Simulation summary

Task: estimate the r2SCAN result for a C dangling bond with three Si neighbors and an added S atom near the polar 4H-SiC/SiO$_{2}$ interface (4H-SiC(000$\bar{1}$) C-face/SiO$_{2}$, interface no. 2, 1.0 Å on the semiconductor side) (remark: one site in one model; the site was built around H, so may be tight; a lower structure may be missing; not checked against measurements).
Answer: passivation reaction energy (negative if exothermic) exchanging atoms with orthorhombic S8 (Fermi level at mid-gap of 4H-SiC) 1.01 eV and passivation reaction energy (negative if exothermic) from H2S, releasing H2 (Fermi level at mid-gap of 4H-SiC) 1.29 eV